DFT results

- CsScH4 (P4/mmm): HSE06 calculated minimum direct band gap 2.73 eV
- PbZn5P2Br6 (Pm): r²SCAN+rVV10 magnetic moment per atom 0.00 μB per atom
- La10Dy2Al3Sn (Pm): r2SCAN ΔE_f -0.32 eV/atom
- Rh2Ag5AlSi2 (P4/mmm): r2SCAN calculated VBM–CBM gap 0.00 eV
- KReP2 (P6_3/mmc): HSE06 calculated VBM–CBM gap 1.09 eV
- La3Si3F2 (Cmcm): r²SCAN+rVV10 mass density 5.39 g/cc, signed distance to the hull of all other phases (positive above) 11 meV per atom, cohesive energy of the solid 5.66 eV/atom, Fermi-level density of states 0.26 per eV per atom
- Pd2AgAuH2 (Cmmm): r2SCAN volume 11.6 A^3/atom
- Zr5HgBi3 (P6_3/mcm): PBEsol, at 300 K with vibrations vibrationally corrected PBEsol equilibrium volume at 300 K 22.49 A^3/atom